Simulation summary

* rhombohedral CuPt2Fe (R-3m): r²SCAN ΔE_f -0.20 eV per atom
* trigonal PuScCdO6 (P-31c): r²SCAN+U ΔE_f -2.48 eV per atom
* C12H17MnN3 (P-1): r²SCAN+rVV10 ΔE_f -0.07 eV per atom
* tetragonal Rh6WSc (P4/mmm): r²SCAN ΔE_f -0.50 eV per atom
* monoclinic ScAc2Cs3S6 (C2/m): r²SCAN+rVV10 ΔE_f -2.09 eV per atom
* double perovskite WZnSr2O6 (P2_1/c): r²SCAN ΔE_f -2.71 eV per atom
* SrMgIn (C2/m): r²SCAN ΔE_f -0.39 eV per atom
* tetragonal Y2CaSb2 (P4/mbm): r²SCAN+rVV10 ΔE_f -1.13 eV per atom
* trigonal LaCu2CmO4 (P-3m1): r²SCAN ΔE_f -2.41 eV per atom
* orthorhombic AgCs2Br3Cl (Amm2): r²SCAN+rVV10 ΔE_f -1.38 eV per atom
* C23H28NO3P (P1): r²SCAN+rVV10 ΔE_f -0.17 eV per atom
* monoclinic CdTiP2O8 (C2/m): r²SCAN ΔE_f -2.51 eV per atom
* LaIr3P2 (C2/m): r²SCAN ΔE_f -0.94 eV per atom
* triclinic W2AgYO8 (P-1): r²SCAN ΔE_f -2.42 eV per atom
* hexagonal Pt8LaSrB2 (P6/mmm): r²SCAN ΔE_f -0.82 eV per atom
* tetragonal Rh2RuV (P4/mmm): r²SCAN ΔE_f -0.31 eV per atom
* GdBiOSe2 (P4/nmm): r²SCAN+rVV10 ΔE_f -1.87 eV per atom
* monoclinic CoNiP4O12 (C2/c): r²SCAN+U ΔE_f -2.22 eV per atom
* PtGaS (P21): r²SCAN ΔE_f -0.58 eV per atom
* tetragonal TlFr2F5 (P4/mmm): r²SCAN ΔE_f -2.51 eV per atom
* rhombohedral LuKO2 (R-3m): r²SCAN ΔE_f -3.02 eV per atom
* monoclinic Ru2Sr2BP2 (C2/m): r²SCAN ΔE_f -0.88 eV per atom
* hexagonal Al5Fe2 (P6_3/mmc): r²SCAN ΔE_f -0.22 eV per atom; vs measured: Al5Fe2 (Cmcm): formation enthalpy = -178 kJ/mol, or -0.263 eV/atom (298 K, reaction of elemental powders, possibly incomplete, DSC reaction synthesis)
* orthorhombic RhNi2Mo (Pnma): r²SCAN ΔE_f -0.13 eV per atom